Computed values

Within r²SCAN, ScMg3 (P4/nmm) is found to have a mass per unit volume of 2.13 g/cm^3, an energy of cohesion of 2.31 eV/atom and a Fermi-level density of states of 0.368 per eV per atom. Within r2SCAN+rVV10, BaRu2Sb2 (I4/mmm) is found to have a mass per unit volume of 8.04 g/cm^3, an E_compound − E_competing phases of 58 meV atom⁻¹, an energy of cohesion of 4.76 eV/atom and a Fermi-level density of states of 0.32 per eV per atom. Within r2SCAN+rVV10, GdSbO2Br2 (P4mm) is found to have a mass per unit volume of 6.65 g/cm^3, an E_compound − E_competing phases of 24 meV atom⁻¹ and an energy of cohesion of 4.79 eV/atom. Within r²SCAN, Mg2Hf3 (P-3m1) is found to have a mass per unit volume of 8.61 g/cm^3, an E_compound − E_competing phases of 62 meV atom⁻¹, an energy of cohesion of 4.45 eV/atom and a Fermi-level density of states of 0.87 per eV per atom. NaMgAlF6 (Imma) was studied in r²SCAN, where its mass per unit volume equals 2.56 g/cm^3, its E_compound − E_competing phases equals 36 meV atom⁻¹ and its energy of cohesion equals 4.95 eV/atom. Within r²SCAN, Ni2RhPt2 (P4/m) is found to have a mass per unit volume of 15.19 g/cm^3, an E_compound − E_competing phases of 33 meV atom⁻¹, an energy of cohesion of 5.29 eV/atom and a Fermi-level density of states of 0.99 per eV per atom. Within GGA-PBE, CsRh2TlPb5 (Cmmm) is found to have a mass per unit volume of 9.31 g/cm^3, an E_compound − E_competing phases of 41 meV atom⁻¹, an energy of cohesion of 3.29 eV/atom and a Fermi-level density of states of 0.53 per eV per atom. cesium sulfide (Cs2S) (P-3m1) was studied in r2SCAN+rVV10, where its mass per unit volume equals 3.75 g/cm^3 and its energy of cohesion equals 2.69 eV/atom. Measurements on Cs2S (Pnma) find a density of 4.19 g/cm³ (direct density measurement) and a cohesive energy of 188.6 kcal/mol (experimental atomization energy per formula unit). Within r²SCAN, Ba3Sc4Sn4 (I4/mmm) is found to have a mass per unit volume of 4.88 g/cm^3, an E_compound − E_competing phases of 55 meV atom⁻¹, an energy of cohesion of 3.91 eV/atom and a Fermi-level density of states of 0.37 per eV per atom. Within r²SCAN, Co2Ni4Zn3 (P2/m) is found to have a mass per unit volume of 8.91 g/cm^3, an E_compound − E_competing phases of 68 meV atom⁻¹, an energy of cohesion of 3.72 eV/atom and a Fermi-level density of states of 0.48 per eV per atom. Within r2SCAN+rVV10, elpasolite CLLC is found to have a mass per unit volume of 3.47 g/cm^3, an E_compound − E_competing phases of 14 meV atom⁻¹ and an energy of cohesion of 4.06 eV/atom. Experiment gives Cs2LiLaCl6 (elpasolite, Fm-3m) a density of 3.3 g/cm³ (single crystal, Ce-doped). Within r²SCAN, Pt13Cu2Zn5 (P2/m) is found to have a mass per unit volume of 17.20 g/cm^3, an E_compound − E_competing phases of 12 meV atom⁻¹, an energy of cohesion of 4.82 eV/atom and a Fermi-level density of states of 0.55 per eV per atom.